{"compound": "amorphous InGaZnO4", "system": "Zn atom (neighbours O at 1.98, 2.00 and 2.01 Å; H at 1.65 Å; nearest metal Zn at 2.66 Å; 1.65 Å from the defect) at an O vacancy holding one H (charge +1; as H on metal; the missing O was bonded to 1 Ga and 3 Zn; nearest metals Zn at 1.8 Å, Zn at 1.9 Å, Zn at 2.6 Å, Ga at 3.0 Å and In at 3.4 Å)", "method": "r2SCAN ΔSCF", "remark": "not checked against measurements; a learned potential made the glass; without the cell's charged background, about 0.2 eV higher per unit of positive charge", "Zn 2p BE shift vs. mean Zn BE of the defect-free film [eV]": 0.41}
{"compound": "ZnO", "system": "sulfur-lithium pair (S_O–Li_i), charge +1, atom: Zn with 3 O at 1.90 to 2.03 Å, 1 S at 2.27 Å and 1 Li at 2.45 Å, 2.3 Å from the defect", "method": "PBEsol ΔSCF on r2SCAN geometries", "remark": "such values missed their lab check, which had only other elements", "Zn 2p core-level shift relative to the perfect crystal [eV]": 0.83}
{"compound": "amorphous In-Zn-O with In:Zn = 1:3", "system": "Zn atom (with a share of the trapped electrons; neighbours O at 2.01, 2.01 and 2.12 Å; nearest metal Zn at 2.44 Å; 4.29 Å from the defect) at interstitial H (charge -1; as a hydroxyl; nearest metals Zn at 2.2 Å, Zn at 2.4 Å, Zn at 2.4 Å, In at 2.6 Å and Zn at 2.7 Å)", "method": "r2SCAN ΔSCF", "remark": "not checked against measurements; a learned potential made the glass; it may ionize in a larger cell; metals trap two of the electrons, and in HSE06 such forms are almost never as stable as charge +1; includes a lasting rearrangement of the glass; without the cell's charged background, about 0.2 eV higher per unit of positive charge", "Zn 2p BE shift vs. mean Zn BE of the defect-free film [eV]": 0.01}
{"compound": "amorphous 1:1:4 indium-gallium-zinc oxide", "system": "Zn atom (with a share of the trapped electrons; neighbours O at 1.92 and 1.97 Å; nearest metal Zn at 2.39 Å; 1.49 Å from the defect) at an O vacancy (charge 0; the missing O was bonded to 4 Zn; nearest metals Zn at 1.5 Å, Zn at 1.8 Å, Zn at 1.9 Å, Zn at 2.8 Å and Zn at 3.3 Å)", "method": "r2SCAN ΔSCF", "remark": "not checked against measurements; a learned potential made the glass", "Zn 2p BE shift vs. mean Zn BE of the defect-free film [eV]": 0.66}
{"compound": "amorphous 2:1:1 indium-gallium-zinc oxide", "system": "Zn atom (neighbours O at 1.91, 1.92, 1.94 and 2.04 Å; nearest metal Zn at 2.86 Å; 2.08 Å from the defect) at an O vacancy (charge +2; the missing O was bonded to 3 In and 1 Zn; nearest metals Zn at 2.1 Å, In at 2.2 Å, In at 2.8 Å, In at 2.9 Å and Ga at 3.1 Å)", "method": "r2SCAN ΔSCF", "remark": "not checked against measurements; a learned potential made the glass; includes a lasting rearrangement of the glass; without the cell's charged background, about 0.2 eV higher per unit of positive charge", "Zn 2p BE shift vs. mean Zn BE of the defect-free film [eV]": 0.43}
{"compound": "amorphous In-Zn-O with In:Zn = 1:2", "system": "Zn atom (neighbours O at 1.92, 1.98 and 2.02 Å; H at 1.60 Å; nearest metal In at 2.85 Å; 1.6 Å from the defect) at interstitial H (charge -1; as H on metal; nearest metals Zn at 1.6 Å, In at 2.3 Å, In at 2.5 Å, Zn at 2.8 Å and In at 3.1 Å)", "method": "r2SCAN ΔSCF", "remark": "not checked against measurements; a learned potential made the glass; the structure isn't a minimum in HSE06; usually not the lowest form at this charge; includes a lasting rearrangement of the glass; without the cell's charged background, about 0.2 eV higher per unit of positive charge", "Zn 2p BE shift vs. mean Zn BE of the defect-free film [eV]": 0.29}
{"compound": "amorphous In-Ga-Zn oxide (In:Ga:Zn = 1:2:1)", "system": "Zn atom (neighbours O at 1.92, 1.92, 2.08 and 2.09 Å; nearest metal In at 3.21 Å; 2.5 Å from the defect) at interstitial H (charge +1; as a hydroxyl; nearest metals Zn at 2.5 Å, Zn at 2.5 Å, Zn at 2.5 Å, Ga at 3.2 Å and Ga at 3.2 Å)", "method": "HSE06 ΔSCF on r2SCAN geometries", "remark": "not checked against measurements; a learned potential made the glass; without the cell's charged background, about 0.2 eV higher per unit of positive charge", "Zn 2p BE shift vs. mean Zn BE of the defect-free film [eV]": 0.32}
{"compound": "amorphous In-Zn-O with In:Zn = 1:5", "system": "Zn atom (with a share of the trapped electrons; neighbours O at 1.91, 2.02 and 2.07 Å; nearest metal Zn at 2.58 Å; 1.79 Å from the defect) at an O vacancy (charge 0; the missing O was bonded to 1 In and 3 Zn; nearest metals Zn at 1.7 Å, Zn at 1.8 Å, Zn at 2.1 Å, In at 2.2 Å and Zn at 2.9 Å)", "method": "LAK ΔSCF on r2SCAN geometries", "remark": "not checked against measurements; a learned potential made the glass; it may ionize in a larger cell", "Zn 2p BE shift vs. mean Zn BE of the defect-free film [eV]": -0.39}
{"compound": "amorphous In-Zn oxide (In:Zn = 1:1)", "system": "Zn atom (neighbours O at 1.89, 1.93 and 1.99 Å; H at 1.66 Å; nearest metal Zn at 2.95 Å; 1.66 Å from the defect) at interstitial H (charge -1; as H on metal; nearest metals Zn at 1.7 Å, In at 1.9 Å, Zn at 2.5 Å, Zn at 3.2 Å and In at 3.3 Å)", "method": "HSE06 ΔSCF on r2SCAN geometries", "remark": "not checked against measurements; a learned potential made the glass; usually not the lowest form at this charge; without the cell's charged background, about 0.2 eV higher per unit of positive charge", "Zn 2p BE shift vs. mean Zn BE of the defect-free film [eV]": -0.26}